Simulation summary

We ran HSE06 ΔSCF on r2SCAN+rVV10 geometries on a surface O atom (bonded to H and Hf, and to Ru of the adsorbate; accepting an H bond from O; level with the adsorbate-free surface's top heavy atom) beside intact adsorbed RuO4 on hydroxylated m-HfO2(-111) with 2.3 terminal OH, 2.3 bridging OH and 2.3 H2O per nm² (coverage 0.76 per nm²) (remark: its lab check passed, but had no case like this; a bond of the surface opens) and found that its O 1s binding energy (referenced to the vacuum level of the adsorbate-free surface, calibrated to one measured line) is 536.48 eV and its O 1s BE shift from the substrate signal is 1.75 eV.